Computed values

Q: What does PET-OMat-S (machine-learned potential) give for a hafnium dopant on an yttrium site (Hf_Y) in Ce2YO3 (P-3m1) (substituted fraction x = 1/4)?
A: The substitution energy E_sub is 1.3 eV.